Q: What does r2SCAN shifted to the HSE06 gap give for Cu1 O1 Sc1 Se1 (space group P222$_1$, no. 17)?
A: The static refractive index n(0) is 2.42, the ion-clamped dielectric constant is 5.88, the RI at 589 nm is 2.69, the long-wavelength Δn is 0.083, the double refraction for 589 nm light is 0.031 and the photon energy hν at the 1 per micron onset of direct absorption is 2.19 eV.

Task: estimate the r2SCAN shifted to the HSE06 gap result for Ca3GaAs3 (space group Pnma).
Answer: static refractive index n(0) 3.06, ion-clamped dielectric constant 9.36, RI at 589 nm 3.51, long-wavelength Δn 0.071, double refraction for 589 nm light 0.168 and photon energy hν at the 1 per micron onset of direct absorption 1.31 eV

Task: estimate the r2SCAN+rVV10 shifted to the HSE06 gap result for Co(CH$_4$N$_2$S)$_2$(SCN)$_2$ (space group P-1, no. 2).
Answer: static refractive index n(0) 1.90, ion-clamped dielectric constant 3.61, RI at 589 nm 1.95, long-wavelength Δn 0.440, double refraction for 589 nm light 0.475 and reciprocal dispersive power 24

Task: estimate the r2SCAN+rVV10 shifted to the HSE06 gap result for CsKSn2Bi2 (space group P3m1).
Answer: static refractive index n(0) 3.89, ion-clamped dielectric constant 15.1, RI at 589 nm 4.16, long-wavelength Δn 0.410, double refraction for 589 nm light 1.322 and photon energy hν at the 1 per micron onset of direct absorption 0.28 eV